Formula, Space group, Functional, Maximum DMFT instantaneous local moment √⟨m_z²⟩ [μ_B], Largest PM-state long-lived site magnetic moment along one axis calculated with DMFT [μ_B], PM-phase electronic gap within DMFT [eV]
Rb₂MnCl₆ (rubidium manganese chloride), #225, "PBEsol+DMFT at 600 K, paramagnetic", 3.44, 3.2, 1.9